Task: estimate the r2SCAN on a learned potential's paths result for migration of the zinc vacancy in hexagonal Ta-Zn compound TaZn2 (P6_3/mmc, #194) (path: the easiest that leads in all three directions).
Answer: E_m (3D) 0.75 eV

Task: estimate the r2SCAN on a learned potential's paths result for migration of the magnesium vacancy in orthorhombic GeMgN2 (ion charge: 2, path: the easiest that leads in all three directions).
Answer: E_m (3D) 1.37 eV

Q: What does r2SCAN+rVV10 on a learned potential's paths give for migration of the rubidium interstitial in monoclinic rubidium chloride Rb6Cl5 (C2/m, #12) (ion charge: 1, path: the easiest that leads in all three directions)?
A: The E_m (3D) is 0.18 eV.

Task: estimate the r2SCAN on a learned potential's paths result for migration of the oxygen vacancy in scrutinyite (O2Pb) (path: the easiest that leads in all three directions).
Answer: E_m (3D) 1.05 eV